DFT results

When hexagonal B₄C₄Li₃Na (space group No. 187) is calculated with r2SCAN meta-GGA, the formation energy is -0.36 eV/atom.
When the (100) surface of PbFCl-type BaFI (9.2 Å thick film) is calculated with SevenNet-0 (machine-learned potential), the surface energy is 0.29 J/m2.
When a Pt dopant on a Mo site (12-fold site) in tetragonal B₂Mo₃ (space group No. 127) (substituted fraction x = 1/18) is calculated with PET-OMat-S (machine-learned potential), the substitution energy is 0.08 eV.
When a S dopant on a Cl site in tetragonal AgCl₆Fr₂Sc (space group No. 139) (substituted fraction x = 1/18) is calculated with DFT (PBEsol), the substitution energy is 2.79 eV.